crystal & symmetry & case & method & γ_surf [J m-2] \\
\hline
C49 hafnium disilicide & Cmcm & (131) slab & DFT-r2SCAN & 1.60 \\
calcium nitride chloride & R-3m & (10-14) slab & r²SCAN+rVV10 & 0.71 \\